Calculated properties

With MACE-MPA-0 (machine-learned potential), we obtain for a two-dimensional crystal of MoTe2 (molybdenum(IV) telluride) (uniaxial strain εxx = +6%, x ∥ shortest lattice vector) a ΔE vs. the undeformed cell of 18.52 meV per atom and a uniaxial stress (tension positive) of 2.609 N/m. With DFT (r2SCAN), we obtain for Rh2NiCu (Cm, No. 8) (under uniaxial strain of +0.75% in the [100] direction) a near-Fermi-level density of states (DOS, window half-width ≈ 0.2 eV) of 1.359 states/eV per atom and a mean magnitude of the group velocity on the Fermi surface of 2.183 10⁵ m/s. Calculations on HgGa2S4 (mercury gallium sulfide) (Ama2, No. 40) (under biaxial strain of +1.2% in the (001) plane) with HSE06@PBE yield a calculated minimum direct energy gap of 1.599 eV. Measurements on unstrained HgGa2S4 (I-4) find a smallest direct gap of 2.85 eV (single crystal, 300 K, approximate, onset of direct transitions, Schottky barrier photosensitivity spectrum). With SCAN, we obtain for VWS4 (P-6m2, No. 187) a net magnetic moment μ of 0.15 μ_B/atom.